Calculations on a surface Al atom (bonded to 4 O; 3.0 Å below the adsorbate-free surface's top heavy atom) beside the adsorbed product of the step O-H* + InMe3 → O-InMe2* + CH4 on amorphous Al<sub>2</sub>O<sub>3</sub> surface at a coverage of 7.2 OH per nm² (adsorbate coverage of 0.90 per nm²) with HSE06 ΔSCF on r2SCAN+rVV10 geometries (remark: its lab check passed, but had no case like this; one small patch, and a learned potential made the glass; the surface is metastable, as it has a lower form; the product may have lower forms) yield a XPS chemical shift of Al 2p3/2 from the substrate component of 0.46 eV.
Calculations on a surface Al atom (bonded to F and 3 N; 1.7 Å below the adsorbate-free surface's top heavy atom) beside reacted SiMe3Cl (split into C3H9Si (on F) and Cl (on Al)) on AlN(0001) with 3/4 ML of F (1 ML = one per top-layer Al atom) (adsorbate coverage of 1.00 per nm²) with r2SCAN ΔSCF on r2SCAN+rVV10 geometries (remark: its lab check passed, but had no case like this; the slab has an unscreened polarization field; the slab's own field lowers the top's lines by roughly 0.55 eV against the substrate's; other products may be lower) yield a XPS chemical shift of Al 2p3/2 from the substrate component of -0.39 eV and an initial-state term of ΔE<sub>B</sub>(Al 2p3/2) relative to the substrate line of -0.81 eV.
Calculations on an Al atom (bonded to 3 Cl, and to F of the surface) of intact adsorbed AlCl3 on β-Si<sub>3</sub>N<sub>4</sub> (0001) covered by 6.0 F and 6.0 NH per square nanometre (adsorbate coverage of 0.67 per nm²) with r2SCAN ΔSCF on r2SCAN+rVV10 geometries (remark: not checked against measurements) yield an Al 2p3/2 XPS peak shift in binding energy, referenced to Al with 3 bonded Cl neighbours in AlCl<sub>3</sub> vapour of -1.64 eV, an Al 2p3/2 initial-state shift vs. Al bound to 3 Cl in AlCl<sub>3</sub>(g) of -0.77 eV and a final-state contribution to the Al 2p3/2 core-level shift relative to Al bonded to 3 Cl in gas-phase AlCl<sub>3</sub> of -0.87 eV.